{"compound": "cubic Si", "space_group": "Fd-3m", "system": "boron impurity on silicon site at an intrinsic (vacancy-type) Frank partial dislocation, Burgers vector 1/3⟨111⟩, line along ⟨110⟩, fault plane (111), core structure: 5/7 ring, with every atom fourfold, one defect per 15.4 Å of line", "method": "HSE06 on r2SCAN geometries", "remark": "the same calculation in r2SCAN missed its lab check", "segregation energy to the dislocation for charge state -1, sign chosen so that positive means attraction [eV]": 0.74}
{"compound": "hexagonal SiC", "space_group": "P6_3mc", "system": "Ni interstitial at the Si core of the vacancy-type Frank partial, 4H polytype, Burgers vector 1/4[0001], line along ⟨11-20⟩, fault plane (0001), lowest core structure found, one defect per 12.3 Å of line", "method": "DFT-r2SCAN", "remark": "this method missed its lab check in Si; the clean core has a lower form, which was corrected for; the core shifts or is rebuilt, so it depends on the defects' spacing", "binding energy to the dislocation (positive = attractive) for a mid-gap Fermi level, charge state +1 at the core and 0 in the bulk [eV]": 2.40, "segregation energy to the dislocation for charge state +1, sign chosen so that positive means attraction [eV]": 3.48, "segregation energy to the dislocation for charge state 0, sign chosen so that positive means attraction [eV]": 2.43}